Computed values

crystal, space group, system, theory, result
cubic MgZn₃Se₄, No. 215, "Pt at an interstitial site, alloy with an ordered atomic arrangement", HSE06, "d_min(Pt–Se), q = +2 2.57 Å; d_min(Pt–Se), q = +1 2.33 Å; d_min(Pt–Zn), q = 0 2.37 Å"
monoclinic As2Se3, P21/c, "Pt on As's site, on the 4e site with 3 Se neighbours at a mean 2.42 Å", r2SCAN+rVV10, "d_min(Pt–Se), q = -3 2.40 Å; off-center displacement of Pt (charge state -3) 1.22 Å"
tetragonal MgZnSe₂, No. 115, "Pt replacing Zn, alloy with an ordered atomic arrangement", DD-RSH-CAM, "d_min(Pt–Se), q = -1 2.42 Å; off-center displacement of Pt (charge state -1) 0.90 Å; d_min(Pt–Se), q = -2 2.39 Å; off-center displacement of Pt (charge state -2) 1.31 Å"